DFT results

Within rev-vdW-DF2, an overlayer of CHC on Al-terminated Ni$_{2}$Al$_{3}$(10$\bar{1}$1) (A = 1.21 nm²) (remark: not checked against measurements) is found to have an average formation energy per adsorbate with respect to CH$_{4}$ and H$_{2}$ gases, 0.8 adsorbates/nm² of 2.69 eV, an average formation energy per adsorbate with respect to CH$_{4}$ and H$_{2}$ gases, 1.7 adsorbates/nm² of 2.71 eV, an average formation energy per adsorbate with respect to CH$_{4}$ and H$_{2}$ gases, 3.3 adsorbates/nm² of 2.87 eV, an average formation energy per adsorbate with respect to CH$_{4}$ and H$_{2}$ gases, 4.1 adsorbates/nm² of 2.91 eV, an average formation energy per adsorbate with respect to CH$_{4}$ and H$_{2}$ gases, 5.8 adsorbates/nm² of 3.20 eV and an average formation energy per adsorbate with respect to CH$_{4}$ and H$_{2}$ gases, 6.6 adsorbates/nm² of 3.29 eV.

adsorbed Al(CH$_{3}$) on the (100) surface of rhodium (A = 1.16 nm²) was studied in RPBE//rev-vdW-DF2 (remark: not checked against measurements), where its adsorbate formation energy averaged over the layer, 0.9 nm⁻², with chemical potentials set by Al(s), CH$_{4}$(g) and H$_{2}$(g) equals -1.30 eV, its adsorbate formation energy averaged over the layer, 6.9 nm⁻², with chemical potentials set by Al(s), CH$_{4}$(g) and H$_{2}$(g) equals -1.34 eV, its adsorbate formation energy averaged over the layer, 8.6 nm⁻², with chemical potentials set by Al(s), CH$_{4}$(g) and H$_{2}$(g) equals -1.09 eV and its adsorbate formation energy averaged over the layer, 10.3 nm⁻², with chemical potentials set by Al(s), CH$_{4}$(g) and H$_{2}$(g) equals -0.75 eV.

an adlayer of CN on Al/Cu-terminated η2-CuAl(001) (axes b < c < a) (1.23 nm² cell) was studied in optB88-vdW//rev-vdW-DF2 (remark: not checked against measurements; the surface itself rearranges; may be far too high, as forms that rebuild the surface were set aside), where its E$_{f}$/adsorbate (mean) at 9.7 per nm², gas references CH$_{4}$, NH$_{3}$ and H$_{2}$ equals 2.42 eV.

Within optB88-vdW//rev-vdW-DF2, adsorbed NH$_{2}$ on the (100) surface of iridium (A = 1.19 nm²) is found to have an average formation energy per adsorbate with respect to NH$_{3}$ and H$_{2}$ gases, 10.1 adsorbates/nm² of -0.48 eV, an average formation energy per adsorbate with respect to NH$_{3}$ and H$_{2}$ gases, 11.8 adsorbates/nm² of -0.32 eV and an average formation energy per adsorbate with respect to NH$_{3}$ and H$_{2}$ gases, 13.4 adsorbates/nm² of -0.19 eV.

an adlayer of Cp on Mo/Si-terminated tetragonal MoSi2(110) (A = 1.61 nm²) was studied in rev-vdW-DF2 (remark: not checked against measurements), where its average formation energy per adsorbate with respect to CH$_{4}$ and H$_{2}$ gases, 0.6 adsorbates/nm² equals 4.85 eV, its average formation energy per adsorbate with respect to CH$_{4}$ and H$_{2}$ gases, 1.2 adsorbates/nm² equals 4.85 eV, its average formation energy per adsorbate with respect to CH$_{4}$ and H$_{2}$ gases, 1.9 adsorbates/nm² equals 4.95 eV, its average formation energy per adsorbate with respect to CH$_{4}$ and H$_{2}$ gases, 2.5 adsorbates/nm² equals 5.00 eV, its average formation energy per adsorbate with respect to CH$_{4}$ and H$_{2}$ gases, 3.1 adsorbates/nm² equals 5.16 eV and its average formation energy per adsorbate with respect to CH$_{4}$ and H$_{2}$ gases, 3.7 adsorbates/nm² equals 5.36 eV.

Within rev-vdW-DF2, C$_{2}$H$_{5}$ adsorbates on θ-CuAl$_{2}$(101) with Al/Cu termination (A = 1.41 nm²) (remark: not checked against measurements; the surface itself rearranges; may be far too high, as forms that rebuild the surface were set aside) is found to have an average formation energy per adsorbate with respect to CH$_{4}$ and H$_{2}$ gases, 8.5 adsorbates/nm² of 1.55 eV.

an adlayer of OH on Al-terminated NiAl(100) (1.0 nm² cell) was studied in optB88-vdW//rev-vdW-DF2 (remark: not checked against measurements), where its average formation energy per adsorbate with respect to H$_{2}$O and H$_{2}$ gases, 14.1 adsorbates/nm² equals -1.73 eV.

cyclopentadienyl adsorbates on the Si/Ti-terminated Ti$_{5}$Si$_{3}$(0001) surface (A = 1.44 nm²) was studied in r²SCAN+rVV10//rev-vdW-DF2 (remark: not checked against measurements; the surface itself rearranges; a forced packing, past saturation; run without spin, with rev-vdW-DF2's change with spin added), where its average formation energy per adsorbate with respect to CH$_{4}$ and H$_{2}$ gases, 4.9 adsorbates/nm² equals 6.11 eV.

OH-covered Al/Ru-terminated RuAl(110) (A = 1.01 nm²) was studied in RPBE//rev-vdW-DF2 (remark: not checked against measurements), where its average formation energy per adsorbate with respect to H$_{2}$O and H$_{2}$ gases, 1.0 adsorbates/nm² equals -0.28 eV, its average formation energy per adsorbate with respect to H$_{2}$O and H$_{2}$ gases, 3.9 adsorbates/nm² equals -0.29 eV, its average formation energy per adsorbate with respect to H$_{2}$O and H$_{2}$ gases, 5.9 adsorbates/nm² equals -0.27 eV, its average formation energy per adsorbate with respect to H$_{2}$O and H$_{2}$ gases, 7.9 adsorbates/nm² equals -0.20 eV and its average formation energy per adsorbate with respect to H$_{2}$O and H$_{2}$ gases, 9.9 adsorbates/nm² equals -0.17 eV.

an acetylacetonate (acac) adlayer on Pt(111) (1.29 nm² cell, acac: acetylacetonate) was studied in r²SCAN+rVV10//rev-vdW-DF2 (remark: not checked against measurements; at best metastable in rev-vdW-DF2; a forced packing, past saturation), where its E$_{f}$/adsorbate (mean) at 7.0 per nm², gas references CH$_{4}$, H$_{2}$O and H$_{2}$ equals 6.80 eV.

Within rev-vdW-DF2, CH$_{3}$C adlayer/Al-terminated D0₂₃-ZrAl$_{3}$(110) (A = 1.47 nm²) (remark: not checked against measurements; the surface itself rearranges) is found to have an average formation energy per adsorbate with respect to CH$_{4}$ and H$_{2}$ gases, 8.2 adsorbates/nm² of 2.34 eV, an average formation energy per adsorbate with respect to CH$_{4}$ and H$_{2}$ gases, 8.8 adsorbates/nm² of 2.42 eV, an average formation energy per adsorbate with respect to CH$_{4}$ and H$_{2}$ gases, 9.5 adsorbates/nm² of 2.49 eV and an average formation energy per adsorbate with respect to CH$_{4}$ and H$_{2}$ gases, 10.2 adsorbates/nm² of 2.57 eV.

Within RPBE//rev-vdW-DF2, an adlayer of atomic Ni on Ni/Si-terminated NiSi(010) (axes b < a < c) (A = 1.16 nm²) (remark: not checked against measurements; the surface itself rearranges; at best metastable in rev-vdW-DF2; lies above a mixture of thinner and denser layers in rev-vdW-DF2; may be far too high, as forms that rebuild the surface were set aside) is found to have an E$_{f}$ per adsorbate at 20.8 nm⁻² (average, referenced to bulk Ni) of -0.02 eV.